Crystal  Space group  System  Theory  Remark  Result
alpha-Ga₂O₃  R-3c, No. 167  Fe replacing Ga (FeGa), defect charge +2, spin moment 3 μB, concentration 1·10²⁰ cm⁻³, neglecting scattering by free electrons and holes  r2SCAN + T-matrix and Boltzmann transport  this method missed its lab check on dopants that give free carriers; the defect's scattering is probably a little low; leaves out scattering by the defect's spin or reorientation  κ_lat perpendicular to c at 300 K 14.5 W m⁻¹ K⁻¹; κL ∥ c at 300 K 15.4 W m⁻¹ K⁻¹
4H-SiC  P63mc  interstitial Al, 4H polytype, charge +1, no free-carrier scattering, averaged over directions  r2SCAN + T-matrix and Boltzmann transport  this method missed its lab check on dopants that give free carriers; the defect's scattering is probably a little low  lattice thermal conductivity at 300 K for a defect concentration of 1 × 10¹⁷ cm⁻³ 428 W m⁻¹ K⁻¹; lattice component of the thermal conductivity at 300 K with 1 × 10¹⁸ defects per cm³ 419 W m⁻¹ K⁻¹; lattice thermal conductivity κl (300 K, 1e19 defects/cm³) 357 W m⁻¹ K⁻¹; phonon thermal conductivity at 300 K and a defect density of 1 × 10²⁰ cm⁻³ 206 W m⁻¹ K⁻¹
wurtzite AlN  P63mc  Ag on Al's site, charge +1, 3 unpaired electrons, no free-carrier scattering, averaged over directions  PBEsol (partly with r2SCAN force constants) + T-matrix and Boltzmann transport  the same calculation in r2SCAN missed its lab check on dopants that give free carriers; the defect's scattering is probably a little low; leaves out scattering by the defect's spin or reorientation; from a small supercell, whose images affect the defect strongly  lattice thermal conductivity at 300 K for a defect concentration of 1 × 10¹⁷ cm⁻³ 310 W m⁻¹ K⁻¹; lattice component of the thermal conductivity at 300 K with 1 × 10¹⁸ defects per cm³ 294 W m⁻¹ K⁻¹; lattice thermal conductivity κl (300 K, 1e19 defects/cm³) 236 W m⁻¹ K⁻¹; phonon thermal conductivity at 300 K and a defect density of 1 × 10²⁰ cm⁻³ 113 W m⁻¹ K⁻¹; lattice thermal conductivity κL (300 K, 1e21 defects/cm³) 31.3 W m⁻¹ K⁻¹
bixbyite In₂O₃  Ia-3, No. 206  Ir replacing In (IrIn), In site with S₆ point symmetry, q = +1, N_unpaired = 1, no scattering by free carriers, 1×10²⁰ defects per cm³  HSE06 (partly with r2SCAN force constants) + T-matrix and Boltzmann transport  the same calculation in r2SCAN missed its lab check on dopants that give free carriers; leaves out scattering by the defect's spin or reorientation  LTC at 300 K with the defect modelled solely by its mass difference ΔM 11.9 W m⁻¹ K⁻¹
zinc-blende ZnSe  F-43m, No. 216  H interstitial defect (Hᵢ), net charge +1 per defect, number density 1 x 10^20/cm^3, scattering by free charge carriers excluded  PBEsol (partly with r2SCAN force constants) + T-matrix and Boltzmann transport  the same calculation in r2SCAN missed its lab check on dopants that give free carriers; the defect's scattering is probably a little low; rough, as an atom is too loosely held to be harmonic  lattice thermal conductivity at 300 K with defect scattering from force-constant changes only (defect mass neglected) 9.88 W m⁻¹ K⁻¹
diamond-cubic Ge  -  substitutional Te (TeGe), 1 × 10²⁰ neutral defects per cubic centimeter  r2SCAN + T-matrix and Boltzmann transport  this method missed its lab check; sensitive to a small gap between the defect's levels  LTC at 300 K with the defect modelled solely by its mass difference ΔM 51.2 W m⁻¹ K⁻¹; κL (300 K, defect IFC perturbation only) 41.0 W m⁻¹ K⁻¹
ZnTe  F-43m  interstitial H, charge -1, no free-carrier scattering, 1e20 defects/cm³  HSE06 (partly with r2SCAN force constants) + T-matrix and Boltzmann transport  the same calculation in r2SCAN missed its lab check on dopants that give free carriers; the defect's scattering is probably a little low; rough, as an atom is too loosely held to be harmonic  lattice thermal conductivity κL at 300 K for a boundary mean free path of 20 nm 2.18 W m⁻¹ K⁻¹; lattice thermal conductivity κL at 300 K for a boundary mean free path of 100 nm 3.72 W m⁻¹ K⁻¹; lattice thermal conductivity κL at 300 K for a boundary mean free path of 1000 nm 5.42 W m⁻¹ K⁻¹
Ga1 In1 O4 Zn1  R3m, No. 160  Co replacing In (CoIn), ordered supercell, q = +1, 1 unpaired e⁻, free carriers excluded as phonon scatterers, 1×10²⁰ defects/cm³, averaged over all directions  PBEsol (partly with r2SCAN force constants) + T-matrix and Boltzmann transport  the same calculation in r2SCAN missed its lab check on dopants that give free carriers; leaves out scattering by the defect's spin or reorientation; the change in the bonds probably reaches beyond the atoms calculated; the real, disordered material conducts heat much less well; sensitive to a small gap between the defect's levels  LTC at 300 K with the defect modelled solely by its mass difference ΔM 21.9 W m⁻¹ K⁻¹
sapphire (Al₂O₃)  -  Zr replacing Al (ZrAl), defect conc. 1E20/cm³, zero charge, 1 unpaired e⁻, directional avg.  HSE06 (partly with r2SCAN force constants) + T-matrix and Boltzmann transport  the same calculation in r2SCAN missed its lab check; leaves out scattering by the defect's spin or reorientation  LTC at 300 K with the defect modelled solely by its mass difference ΔM 30.6 W m⁻¹ K⁻¹; κL (300 K, defect IFC perturbation only) 29.2 W m⁻¹ K⁻¹
wurtzite GaN  P63mc  Li on Ga's site, neutral, 2 unpaired electrons, 1e20 defects/cm³  r2SCAN + T-matrix and Boltzmann transport  this method missed its lab check; leaves out scattering by the defect's spin or reorientation; the change in the bonds probably reaches beyond the atoms calculated; sensitive to a small gap between the defect's levels  κ_lat perpendicular to c at 300 K 91.8 W m⁻¹ K⁻¹; κL ∥ c at 300 K 86.9 W m⁻¹ K⁻¹
cubic diamond (C)  -  Fe interstitial defect (Feᵢ), q = +2, without phonon-carrier scattering  HSE06 (partly with r2SCAN force constants) + T-matrix and Boltzmann transport  the same calculation in r2SCAN missed its lab check on dopants that give free carriers; rough, as it's largely extrapolated to long waves; from a small supercell, whose images affect the defect strongly  lattice thermal conductivity κL (300 K, 1e21 defects/cm³) 77.9 W m⁻¹ K⁻¹